First-principles data

formula, system, functional, remark, result
pristine Si(100) in the p(2×2) buckled-dimer reconstruction after an uptake of 8.5 Cl atoms nm⁻², "recoil ejection of SiCl3 from the surface, SiCl3 group with 1 Si–Si back-bond and its Si at 1.35 Å below the outermost atom, launched as a whole with 3.378 eV along the outward normal, 1.18 nm² surface cell, T = 0 K, single trajectory", r²SCAN molecular dynamics, "may be off, as the trajectory didn't conserve energy well", maximum atomic displacement in the slab as the SiCl3 clears the surface 0.58 Å
H-passivated Si0.5Ge0.5(100)-2×1 (one H on every dimer atom) after an uptake of 3.3 HF/nm², "recoil ejection of GeH2 from the surface, T = 0 K, supercell area 1.22 nm², one trajectory following a 6.368 eV outward normal recoil of the whole GeH2 species, with its Ge atom 3.16 Å deeper than the topmost atom and 2 Ge–Si bonds to the surface", r²SCAN molecular dynamics, -, maximum atomic displacement in the slab as the GeH2 clears the surface 2.11 Å
amorphous HfO2 with 6.7 OH per nm², "recoil ejection of OH from the surface, one run with OH recoiling as a unit at an initial 6.675 eV along the outward normal, bound to the surface by 1 O–Hf bond, its O starting 0.54 Å below the uppermost atom, 1.19 nm² supercell at 0 K", r²SCAN molecular dynamics, a learned potential made the glass, maximum atomic displacement in the slab as the OH clears the surface 0.37 Å
rearranged form of amorphous Si3N4 with NH2 and NH, "recoil ejection of NH2 from the surface, kick along the outward normal to the group NH2 as a whole, which has 1 N-Si bond to the surface and whose N lies 0.75 Å below the highest atom, 1.16 nm² cell at 0 K, one trajectory after a recoil of 6.206 eV", r²SCAN molecular dynamics, a learned potential made the glass, maximum atomic displacement in the slab as the NH2 clears the surface 0.28 Å
"monolayer of MoS2, then modified (S replaced by O: 2.9 per nm²)", "recoil ejection of MoO from the surface, kick along the outward normal to the group MoO as a whole with ligands that it shared with its neighbours, which has 4 Mo-S, 1 Mo-O and 2 O-Mo bonds to the surface and whose Mo lies 1.66 Å below the highest atom, 1.40 nm² cell at 0 K, one trajectory after a recoil of 19.29 eV", r²SCAN molecular dynamics, -, maximum atomic displacement in the slab as the MoO2 clears the surface 3.68 Å
rearranged form of amorphous InGaZnO4 with OH, "recoil ejection of OH from the surface, one run with OH recoiling as a unit at an initial 5.413 eV along the outward normal, bound to the surface by 1 O–Ga bond, its O starting 1.33 Å below the uppermost atom, 1.16 nm² supercell at 0 K", r²SCAN molecular dynamics, a learned potential made the glass, maximum atomic displacement in the slab as the OH clears the surface 0.32 Å